[r²SCAN] Pd4Hf3As4 (Pm, No. 6): shear elastic modulus = 55.2 GPa, Young modulus = 146 GPa, negative ratio of transverse to axial strain = 0.32, crystallographic density D_x = 10.6 g/cm3, bulk modulus = 135 GPa, A_U = 0.23